Computed values

## monoclinic hafnium oxide, substitutional Sr on the Hf site complexed with substitutional Ta on the Hf site, charge 0, spin 1/2, about C1 symmetry, nucleus: Hf with 7 O at 2.03 to 2.23 Å, 3.09 Å from the atom with the most spin
PBEsol on HSE06 geometries results
net spin on the atom (in its Voronoi cell): -0.003 electrons

## 4H-silicon carbide (space group P63mc, #186), substitutional F on the C site complexed with substitutional Sc on the Si site, 4H polytype, charge -1, spin 1/2, on the hexagonal site of Si and the quasi-cubic site of C, about Cs symmetry, nucleus: Si with 4 C at 1.84 to 1.89 Å, 5.16 Å from the atom with the most spin, mean of 2 alike
HSE06 results
net spin on the atom (in its Voronoi cell): 0.007 electrons
net s spin on the atom (in its PAW sphere): 0.001 electrons
net p spin on the atom (in its PAW sphere): 0.002 electrons
net d spin on the atom (in its PAW sphere): 0.001 electrons